vacant Al site at the (213̄0)-oriented 180° domain wall in w-AlN, IDB* domain wall, kink-to-kink distance 2½ cells, step carried by the kinks already present, charge state q = -3, planar defect density of 1 per 82 Å² of wall by r2SCAN+rVV10 (remark: not checked against measurements) => barrier for the same area of wall without the defect 1.025 eV
monolayer MoS2, after adsorbing 11.5 F per nm², removal of one surface atom as MoF6(g), 1.40 nm² cell by RPBE//r2SCAN+rVV10 (remark: not checked against measurements; a rebuilt layer, which a real surface needn't reach; an upper bound; its electronic state is in doubt) => removal energy (at the easiest site found, with any ligands taken from the surface) 1.78 eV
Cl loss from MoOCl₄* to give MoOCl₃* and Cl* on the Si-terminated (112) facet of tetragonal-phase MoSi₂ already carrying 12.1 O adatoms per nm², simulation cell of 1.24 nm² in the surface plane by r2SCAN+rVV10//rev-vdW-DF2 (remark: the same calculation in rev-vdW-DF2 missed its lab check on clean surfaces' barriers; the layer has a lower arrangement that the search missed; the surface itself rearranges; may include a further rebuilding of the surface; it binds differently on the clean surface; the top lies below the separated reactants or products) => energy of the transition state less that on the clean surface, both relative to the gas 0.90 eV
reaction RuO(cymene)* → Ru(cymene)* + O* on Ru(0001), cymene: p-cymene by r2SCAN+rVV10//rev-vdW-DF2 (remark: the same calculation in rev-vdW-DF2 missed its lab check) => activation barrier from the adsorbed reactant 0.18 eV